DFT results

- LaScTe3 (Pnma): HSE06 calculated electronic band gap 0.23 eV